When hexagonal AgIn3 (11-20) (space group P-6m2, No. 187) (8.1 Å thick film) is calculated with DFT (r2SCAN), the mean nearest-neighbor separation is 2.976 angstrom, the slab thickness d between the centres of the outermost atoms is 6.631 angstrom and the separation of the closest pair of atoms is 2.812 angstrom. We ran DFT (r2SCAN) on tetragonal HfNb2VC4 (100) (space group I4/mmm, No. 139) (11.1 Å thick film) and found that its mean nearest-neighbor separation is 2.127 angstrom, its slab thickness d between the centres of the outermost atoms is 9.178 angstrom and its separation of the closest pair of atoms is 1.963 angstrom.